First-principles data

According to r²SCAN, an O atom (bonded to 1 Ga and 3 Zn; 3.59 Å from the defect) at interstitial H (charge -1; as H on metal; nearest metals Ga at 1.6 Å, Zn at 2.0 Å, Ga at 2.7 Å, Ga at 2.8 Å and Zn at 3.0 Å) in amorphous InGaZnO4 (cooled at 3 K/ps) (remark: such values missed their lab check; a learned potential made the glass; usually not the lowest form at this charge) has a ¹⁷O quadrupole coupling constant (C_Q) of 3.28 MHz and an electric-field-gradient (EFG) asymmetry η of 0.75.

At the HSE06 level, F on O's site next to P on Si's site in alpha-quartz SiO2 [P3221] (charge -1, spin 1/2, about C1 symmetry, nucleus: O with 1 Si at 1.61 Å and 1 P at 1.62 Å, 1.62 Å from the atom with the most spin) (remark: this charge is never the stable one) shows a ¹⁷O A-tensor eigenvalue of smallest magnitude of 0.11 MHz, a ¹⁷O HFC principal value Aii (second largest in magnitude) of -2.19 MHz, an oxygen-17 hyperfine interaction tensor eigenvalue farthest from zero of -12.1 MHz and a core-polarization contribution to the ¹⁷O isotropic hyperfine coupling constant of 1.49 MHz.

At the transition-state theory on ωB97M-V//r2SCAN+rVV10 level, Mo(CO)6 adsorbed on a full inhibitor layer of butanal (bound by butanal → C4H8O*; 0.9 per nm²) on a-Si₃N₄ with 4.3 NH₂/nm² and 4.3 NH/nm² (at a gas pressure of 10 Pa, in a 1.16 nm² simulation cell) (remark: not checked against measurements; one patch of a glass that a learned potential made; the slab has a lower form; with estimated vibrations) shows a log10 of the equilibrium fractional coverage by the intact molecule at 250 °C, ignoring reactions of -7.0.

At the LAK on r2SCAN geometries level, an O atom (neighbours Ga at 1.88 Å (which has 5 O), Ga at 2.02 Å (6 O), In at 2.17 Å (6 O), In at 2.33 Å (6 O); 2.68 Å from the defect) at an O vacancy (charge +2; the missing O was bonded to 1 In and 2 Ga; nearest metals Ga at 2.1 Å, In at 2.1 Å, Ga at 2.2 Å, Ga at 2.6 Å and Ga at 3.4 Å) in a-In-Ga-O (cation ratio In:Ga = 1:2) (remark: such values missed their lab check; a learned potential made the glass; includes a lasting rearrangement of the glass) shows a ¹⁷O quadrupole coupling constant (C_Q) of 0.66 MHz and an electric-field-gradient (EFG) asymmetry η of 0.20.

According to r2SCAN on r2SCAN+rVV10 geometries, a C atom (in C6H18HfN3; bonded to 3 H and N; one of 6 alike) of the adsorbed product of the step Si-H* + Hf(NMe2)4 → Si-Hf(NMe2)3* + HNMe2 on Si-face 4H-SiC(0001) with 1 ML of H in on-top sites (surface coverage 1.02 nm⁻²) (remark: the product may have lower forms) has a C Bader charge (ground state) of 0.38 e, a C Bader charge (core-hole state, incl. hole charge) of -0.76 e and a screening electrons gained by the adsorbate with the core hole (Bader count, which overstates charge transfer) of 0.15.

According to r2SCAN+rVV10, HfCp2Me2 adsorbed on Co(0001), with a full layer of H in fcc hollows (molecular adsorption, coverage 1.19 nm⁻²) (remark: not checked against measurements) has a ΔE_ads (negative means binding) of -0.73 eV.

At the harmonic transition-state theory on RPBE//rev-vdW-DF2 level, the reaction Cu(dmap)2* → Cu(CH3N(CH3)CH2C(CH3)O)(dmap)* + H* on Cu(111) (dmap: 1-dimethylamino-2-propoxide) shows a log10 kf(200 °C) in s⁻¹ of 4.8, a log10 kf(300 °C) in s⁻¹ of 6.4, a log10 kf(400 °C) in s⁻¹ of 7.4, a 300 °C reverse rate constant per site at unit coverages, log10(k/s⁻¹) of 3.4 and a log10 of the probability of reaction per surface impingement from the gas at 300 °C of -12.3.

At the RPBE on rescaled r2SCAN geometries level, a free-standing 0.74 nm thick (111) film of NiAl [Pm-3m] (9 atomic layers, both faces Al-terminated, with 7.1 H atoms/nm² adsorbed in an ordered layer on the top face, 300 K, current along [10-1]) (remark: not checked against measurements) shows a ballistic conductance per unit width G/W of 6.71 G₀/nm, a specific ballistic conductance Gb/A of 0.687 ×10¹⁵ S/m², a ballistic conductance per unit area relative to bulk of 0.689, a ratio of electrical conductivity to that of the bulk for a common constant relaxation time of 0.632 and a ballistic conductance ratio G/G_clean (same crystallographic direction) of 0.675.

According to RPBE//rev-vdW-DF2, PF3 adsorbed on Si-terminated IrSi(011) (axes b < a < c) (remark: the same calculation in rev-vdW-DF2 missed its lab check on binding energies) has a Gibbs adsorption energy within the harmonic approximation at 200 °C and 10 Pa of 0.58 eV, a Gibbs adsorption energy within the harmonic approximation at 300 °C and 10 Pa of 0.83 eV and a Gibbs adsorption energy within the harmonic approximation at 400 °C and 10 Pa of 1.07 eV.

At the rev-vdW-DF2 level, CH-covered Si-terminated tetragonal MoSi₂(112) (lateral cell area: 1.24 nm²) (remark: not checked against measurements; the surface itself rearranges) shows an average formation energy per adsorbed species at 4.8 per square nanometre, relative to CH₄ and H₂ in the gas phase of 1.04 eV, an average formation energy per adsorbed species at 6.5 per square nanometre, relative to CH₄ and H₂ in the gas phase of 1.08 eV, an average formation energy per adsorbed species at 8.1 per square nanometre, relative to CH₄ and H₂ in the gas phase of 1.14 eV, an average formation energy per adsorbed species at 10.5 per square nanometre, relative to CH₄ and H₂ in the gas phase of 1.32 eV and an average formation energy per adsorbed species at 12.1 per square nanometre, relative to CH₄ and H₂ in the gas phase of 1.53 eV.

According to rev-vdW-DF2, Ta(NH₃)Cl₃(ads) → Ta(NH₂)Cl₃(ads) + H(ads) on ε-TaN(10-11) (N termination) (remark: this method missed its lab check; further bonds break past the saddle) has an activation barrier relative to the adsorbed reactant of 0.66 eV.

According to r2SCAN+rVV10//rev-vdW-DF2, the reaction SiBr2Cl* → SiBr2* + Cl* on Si-terminated Mo3Si(110) (remark: the same calculation in rev-vdW-DF2 missed its lab check) has an activation barrier relative to the adsorbed reactant of 0.49 eV.